r2SCAN+rVV10 run on Ru adatom on a pseudomorphic monolayer of Ag on Ru(0001) (remark: the added element's arrangement is assumed) finished: shortest interatomic distance to Ag at the top of the lowest hopping barrier = 2.65 angstrom, adatom z coordinate at the saddle point of the easiest hop, with the clean surface's topmost atom at z = 0 = 2.13 angstrom, net atomic charge from Bader analysis at the saddle of the easiest hop = 0.19 e, size of the adatom's Hirshfeld spin moment at the activated state of the easiest hop = 2.87 Bohr magnetons
r2SCAN+rVV10 run on a single W adatom on Ag(111) finished: shortest interatomic distance to Ag at the top of the lowest hopping barrier = 2.69 angstrom, adatom z coordinate at the saddle point of the easiest hop, with the clean surface's topmost atom at z = 0 = 2.08 angstrom, net atomic charge from Bader analysis at the saddle of the easiest hop = 0.24 e, size of the adatom's Hirshfeld spin moment at the activated state of the easiest hop = 4.35 Bohr magnetons
r2SCAN+rVV10 run on isolated Cu adatom on 2 ML of pseudomorphic Ag on Mo(110) (remark: probably depends on the cell's size; the added element's arrangement is assumed) finished: shortest interatomic distance to Ag at the top of the lowest hopping barrier = 2.48 angstrom, adatom z coordinate at the saddle point of the easiest hop, with the clean surface's topmost atom at z = 0 = 1.95 angstrom, net atomic charge from Bader analysis at the saddle of the easiest hop = 0.05 e, size of the adatom's Hirshfeld spin moment at the activated state of the easiest hop = 0.00 Bohr magnetons
PBEsol run on Pt adatom on a pseudomorphic monolayer of Ag on Pt(111) (remark: the added element's arrangement is assumed) finished: closest Ag separation at the energetically most favourable adsorption site = 2.60 angstrom, h_ad at the global-minimum site (zero at the clean surface's outermost atom) = 1.97 angstrom, Bader charge at the lowest-energy site = -0.32 e, absolute Hirshfeld spin moment of the adatom at its most stable site = 0.00 Bohr magnetons, hcp−fcc hollow-site energy difference = 0.067 eV
r2SCAN+rVV10 run on adsorbed Ag monomer on two Ag monolayers grown pseudomorphically on W(110) (remark: the added element's arrangement is assumed) finished: closest Ag separation at the energetically most favourable adsorption site = 2.73 angstrom, h_ad at the global-minimum site (zero at the clean surface's outermost atom) = 2.01 angstrom, Bader charge at the lowest-energy site = -0.02 e, absolute Hirshfeld spin moment of the adatom at its most stable site = 0.00 Bohr magnetons